ScNbO4 [C2/m] by r2SCAN+rVV10 → mh* (harmonic average over directions) 5.576 m_e
Cd2MgCl6 [No. 12], two-dimensional (2D) nanosheet, layer count 1 by r2SCAN+D3(BJ) → mh* (harmonic average over directions) 1.125 m_e
Sn3SiS4Te4 [No. 1] by LAK → mh* (harmonic average over directions) 1.543 m_e, median energy of optical excitations 4.923 eV
Cd2Rb2OSe2 [No. 12] by r2SCAN+D4 → mh* (harmonic average over directions) 0.676 m_e
CdCl2-type nickel dioxide, two-dimensional (2D) nanosheet, 2-layer by LAK → mh* (harmonic average over directions) 3.775 m_e
Pb4CdS3Se2 [R3m] by r2SCAN+rVV10+SOC → mh* (harmonic average over directions) 0.160 m_e
scandium(III) selenide (Sc2Se3) [No. 164] by r2SCAN+D3(BJ) → mh* (harmonic average over directions) 0.689 m_e
GaAl5Se6 [No. 8] by DFT (LDA) → mh* (harmonic average over directions) 0.332 m_e, mixing enthalpy with respect to R-3m GaSe and R-3m AlSe -3.653 meV atom⁻¹